## zinc-blende ZnSe [F-43m, #216], aluminum substitutional on zinc adjacent to an indium substitutional on zinc, charge 0, Cs symmetry, local vibrational mode: the highest of 3, mainly a stretch of Se-Al
r2SCAN results
mode kinetic energy fraction on the defect Al: 0.79
kinetic energy fraction of the mode localised on the largest contributor of the 3 Se neighbours at 2.46 Å from the defect Al: 0.11
fraction of the mode's kinetic energy on one In atom 2.73 Å from the defect Al atom: 0.02
kinetic energy fraction of the mode localized on the 2nd largest contributor of the 3 Se neighbors at 2.46 Å from the defect Al: 0.02
squared amplitude of the normalised mass-weighted eigenvector on a Se atom 2.46 Å from the defect Al, 3rd largest of 3 such values: 0.02
angular deviation from ⟨111⟩ of the motion of the aluminum atom in the defect: 12 °